Simulation summary

Crystal  Symmetry  System  Method  Remark  Result  observed
ScBiSn2Se2S3  Cm, No. 8  +3.6% isotropic strain within the (001) plane  r2SCAN  -  volume 28.6 Å3/atom  -
KBiNb2O6  I-42m  -  WC  -  density of states within about 0.2 eV of the Fermi energy 0.338 states/eV per atom  -
BiSc4Te3  Pmmm, No. 47  -  MACE-MPA-0 (machine-learned potential)  -  E_form -1.02 eV atom⁻¹  -
PtCoTi6  I4/mmm, No. 139  +1% isotropic strain within the (001) plane  r2SCAN  -  strain energy Es 1.905 meV atom⁻¹; average in-plane stress (tensile positive) 2.014 GPa  -
Rb3SbF6  R3, No. 146  -1% isotropic strain within the (0001) plane  r2SCAN  -  strain energy Es 1.083 meV atom⁻¹; average in-plane stress (tensile positive) -0.632 GPa  -
ZrHf3C3N  Amm2, No. 38  -  RPA@r2SCAN  -  E_form -1.29 eV atom⁻¹  -
AlInScAg  Pmmm, No. 47  uniaxial strain ∥ [010]: +1.5%  MACE-MPA-0 (machine-learned potential)  -  volume 19.8 Å3/atom  -
SnCaAg2O4  P2/m, No. 10  using the K2CaSnO4 cell parameters  HSE06  -  theoretical band-gap energy 1.00 eV  -
Ag2SrC2O6  P-3, No. 147  -  rev-vdW-DF2  -  volume 14.4 Å3/atom  -
Au3Sr4Sb  I4/mmm, No. 139  -1% isotropic strain within the (001) plane  PBEsol  -  density of states within about 0.2 eV of the Fermi energy 0.546 states/eV per atom; strain energy Es 1.286 meV atom⁻¹; average in-plane stress (tensile positive) -0.766 GPa  -
AlB4N5  I-4m2  -1.5% biaxial strain in the (100) plane  GFN1-xTB (tight binding)  doubtful  average electron effective mass 2.19 m₀  -
cesium titanium(IV) iodide  Fm-3m, No. 225  -  r2SCAN+D3(BJ)-ATM  -  E_form -1.57 eV atom⁻¹  -
ScAlNa2Te4  P2/m, No. 10  -  HSE06  -  E_form -1.05 eV atom⁻¹  -
MgLi2TiS4  I-42m  -  MACE-MPA-0 (machine-learned potential)  -  E_form -1.32 eV atom⁻¹  -
SmCoSi  P4/nmm  -  mBEEF  -  magnetization M 2.09 Bohr magnetons per atom  -
GaMgCr4  P4/nmm, No. 129  using the Cr4AlGa cell parameters  PBEsol  doubtful  magnetization M 0.01 Bohr magnetons per atom  -
8H-zinc sulphide  -  input structure in space group P63mc  PBEsol+D3(BJ)  -  E_form -0.88 eV atom⁻¹  ZnS (β, F-43m): formation enthalpy -203 kJ/mol
Al2Ga5As3Sb4  R3m, No. 160  -  PET-OMAD-S (machine-learned potential)  -  elastic stiffness constant C44 27.02 GPa; ν_VRH 0.267; empirical Vickers hardness estimate 4.487 GPa; polycrystalline longitudinal elastic wave velocity vl 4.306 km s⁻¹; polycrystalline transverse sound velocity 2.427 km s⁻¹; θD from elastic constants 270.6 K  -
mercury(II) bromide  Cmc21, No. 36  -  r2SCAN+D3(BJ)  doubtful  harmonic average of the effective mass of holes over crystal directions 1.333 m₀  -
NbWCo6  P-3m1  -  PET-OMat-S (machine-learned potential)  without LO-TO splitting  highest phonon wavenumber at q = 0 (without LO–TO splitting) 298 cm⁻¹  -
TlBaO6I  P312, No. 149  -  r2SCAN  -  E_form -1.30 eV atom⁻¹  -
Mo2NbW5  Cmmm  -  PBEsol  -  K0 295 GPa  -
Ga4NPAs2  P3m1  at 2 GPa  HSE06  -  theoretical band-gap energy 0.00 eV  -
Pb4CdSe5  R-3m  -  PET-MAD-S 1.6 (machine-learned potential)  -  lowest ω_opt(Γ) (< 0 if imaginary) 30.10 cm⁻¹  -